Calculated properties

Q: What does transition-state theory on optB88-vdW//r²SCAN+rVV10 give for the reaction O-[C3H9Si]* + Ru(EtCp)2 → O-Ru(EtCp)* + [C3H9Si]EtCp (Ru(EtCp)2 = bis(ethylcyclopentadienyl)ruthenium) at a full inhibitor layer of (diethylamino)trimethylsilane (bound by SiMe3(NEt2) + H* → SiC3H9* + C4H11N; 2.8 per nm²), less one molecule per cell, on OH-terminated amorphous SiO₂ (4.1 OH nm⁻²) (1.45 nm² cell, gas at 10 Pa) (remark: not checked against measurements; a higher saddle may lie on the way; from a constrained structure, not a true saddle; one patch of a glass that a learned potential made; the slab has a lower form; with estimated vibrations)?
A: The log10 of the rate constant from the adsorbed state in s⁻¹ at 250 °C is -26.7.